Calculated properties

With HSE06 hybrid DFT, we obtain for Pb$_{2}$SeS [R-3m, No. 166] a complexity factor of the holes in HSE06 of 2.1, a hole mass in HSE06, in the lightest direction of 0.09 mₑ, a hole mass in HSE06, in the heaviest direction of 0.10 mₑ, a least vertical distance from the holes' band to the next, near its edge, in HSE06 of 1.59 eV, an assured complexity factor of the holes in HSE06 of 0.8 and an assured density-of-states mass of the holes in HSE06 of 0.08 mₑ. With HSE06 hybrid DFT, we obtain for CuMg2AlSe4 [I-42m] a complexity factor of the holes in HSE06 of 0.8, a hole mass in HSE06, in the lightest direction of 1.41 mₑ, a hole mass in HSE06, in the heaviest direction of 2.03 mₑ, a least vertical distance from the holes' band to the next, near its edge, in HSE06 of 0.09 eV, an assured complexity factor of the holes in HSE06 of 0.8 and an assured density-of-states mass of the holes in HSE06 of 1.47 mₑ. Calculations on AgCu$_{3}$Al$_{4}$Te$_{8}$ [P1, No. 1] with HSE06 hybrid DFT yield a complexity factor of the holes in HSE06 of 1.0, a hole mass in HSE06, in the lightest direction of 0.45 mₑ, a hole mass in HSE06, in the heaviest direction of 0.57 mₑ, a least vertical distance from the holes' band to the next, near its edge, in HSE06 of 0.05 eV, an assured complexity factor of the holes in HSE06 of 1.0 and an assured density-of-states mass of the holes in HSE06 of 0.51 mₑ. Calculations on B3 AlP with HSE06 hybrid DFT yield a complexity factor of the holes in HSE06 of 3.5, a hole mass in HSE06, in the lightest direction of 0.68 mₑ, a hole mass in HSE06, in the heaviest direction of 0.68 mₑ, a least vertical distance from the holes' band to the next, near its edge, in HSE06 of 0.00 eV, an assured complexity factor of the holes in HSE06 of 3.5 and an assured density-of-states mass of the holes in HSE06 of 1.58 mₑ. Calculations on TlHoTe$_{2}$ [R-3m, No. 166] with HSE06 hybrid DFT (remark: without spin-orbit coupling) yield a complexity factor of the holes in HSE06 of 1.0, a hole mass in HSE06, in the lightest direction of 0.14 mₑ, a hole mass in HSE06, in the heaviest direction of 0.26 mₑ, a least vertical distance from the holes' band to the next, near its edge, in HSE06 of 1.03 eV, an assured complexity factor of the holes in HSE06 of 1.0 and an assured density-of-states mass of the holes in HSE06 of 0.20 mₑ. Calculations on Dy$_{2}$S$_{3}$ [Pnma, No. 62] with HSE06 hybrid DFT (remark: without spin-orbit coupling) yield a complexity factor of the holes in HSE06 of 1.2, a hole mass in HSE06, in the lightest direction of 0.40 mₑ, a hole mass in HSE06, in the heaviest direction of 1.69 mₑ, a least vertical distance from the holes' band to the next, near its edge, in HSE06 of 0.27 eV, an assured complexity factor of the holes in HSE06 of 1.2 and an assured density-of-states mass of the holes in HSE06 of 0.76 mₑ. With HSE06 hybrid DFT, we obtain for Ag$_{2}$HgSiSe$_{4}$ [I-42m, No. 121] a complexity factor of the holes in HSE06 of 4.0, a hole mass in HSE06, in the lightest direction of 0.62 mₑ, a hole mass in HSE06, in the heaviest direction of 5.51 mₑ, a least vertical distance from the holes' band to the next, near its edge, in HSE06 of 0.09 eV, an assured complexity factor of the holes in HSE06 of 0.7 and an assured density-of-states mass of the holes in HSE06 of 0.65 mₑ. With HSE06 hybrid DFT, we obtain for CuTaS3 [Pnma] a complexity factor of the holes in HSE06 of 3.9, a hole mass in HSE06, in the lightest direction of 0.63 mₑ, a hole mass in HSE06, in the heaviest direction of 6.77 mₑ, a least vertical distance from the holes' band to the next, near its edge, in HSE06 of 0.00 eV, an assured complexity factor of the holes in HSE06 of 3.9 and an assured density-of-states mass of the holes in HSE06 of 2.83 mₑ. With HSE06 hybrid DFT, we obtain for CuAu-ordered InGaP2 [P-4m2] a complexity factor of the holes in HSE06 of 1.1, a hole mass in HSE06, in the lightest direction of 0.43 mₑ, a hole mass in HSE06, in the heaviest direction of 0.55 mₑ, a least vertical distance from the holes' band to the next, near its edge, in HSE06 of 0.05 eV, an assured complexity factor of the holes in HSE06 of 1.1 and an assured density-of-states mass of the holes in HSE06 of 0.51 mₑ. With HSE06 hybrid DFT, we obtain for stannite Cu2ZnSiTe4 [I-42m] a complexity factor of the holes in HSE06 of 0.9, a hole mass in HSE06, in the lightest direction of 0.41 mₑ, a hole mass in HSE06, in the heaviest direction of 0.45 mₑ, a least vertical distance from the holes' band to the next, near its edge, in HSE06 of 0.05 eV, an assured complexity factor of the holes in HSE06 of 0.9 and an assured density-of-states mass of the holes in HSE06 of 0.40 mₑ. With HSE06 hybrid DFT, we obtain for Cu$_{2}$HgSiS$_{4}$ [Pmn2$_{1}$, No. 31] a complexity factor of the holes in HSE06 of 1.4, a hole mass in HSE06, in the lightest direction of 0.62 mₑ, a hole mass in HSE06, in the heaviest direction of 1.63 mₑ, a least vertical distance from the holes' band to the next, near its edge, in HSE06 of 0.04 eV, an assured complexity factor of the holes in HSE06 of 1.1 and an assured density-of-states mass of the holes in HSE06 of 0.85 mₑ. Calculations on SrB$_{2}$O$_{4}$ [Pbcn, No. 60] with HSE06 hybrid DFT yield a complexity factor of the holes in HSE06 of 2.1, a hole mass in HSE06, in the lightest direction of 1.57 mₑ, a hole mass in HSE06, in the heaviest direction of 9.24 mₑ, a least vertical distance from the holes' band to the next, near its edge, in HSE06 of 0.00 eV, an assured complexity factor of the holes in HSE06 of 2.1 and an assured density-of-states mass of the holes in HSE06 of 4.51 mₑ.